{"compound": "alpha-alumina", "system": "molybdenum at an interstitial site, charge +2, spin 1, about S6 symmetry, nucleus: O with 4 Al at 1.81 to 1.98 Å, 4.47 Å from the atom with the most spin, mean of 6 alike", "method": "r²SCAN on HSE06 geometries", "remark": "in a test radical the isotropic part was over 25% off the all-electron value", "isotropic hyperfine parameter a for ¹⁷O [MHz]": -0.30, "¹⁷O anisotropic HFCC A_aniso (A∥ = A_iso + 2A_aniso) [MHz]": -0.17}
{"compound": "m-hafnium oxide", "system": "aluminum-on-hafnium substitution next to a tungsten-on-hafnium substitution, charge 0, spin 1/2, about C1 symmetry, nucleus: O with 1 W at 1.96 Å and 2 Hf at 2.13 to 2.17 Å, 1.96 Å from the atom with the most spin", "method": "HSE06", "isotropic hyperfine parameter a for ¹⁷O [MHz]": 0.62, "¹⁷O anisotropic HFCC A_aniso (A∥ = A_iso + 2A_aniso) [MHz]": -7.20, "nuclear quadrupole coupling constant of ¹⁷O [MHz]": -3.74, "nuclear quadrupole coupling asymmetry η": 0.89, "local spin population from Voronoi analysis [electrons]": 0.044, "p contribution to the site's PAW-sphere spin magnetisation [electrons]": 0.017}